Computed values

bare a-Al2O3 surface, surface Al atom (bonded to 3 O, and to C of the adsorbate; 0.2 Å below the adsorbate-free surface's top heavy atom) beside reacted AlMe2Cl (split into C2H6Al (on Al and O) and Cl (on Al)), coverage = 0.90/nm2 by PBEsol ΔSCF on r2SCAN+rVV10 geometries (remark: its lab check passed, but had no case like this; one small patch, and a learned potential made the glass; other products may be lower) → Al 2p3/2 CLS relative to the substrate component 0.34 eV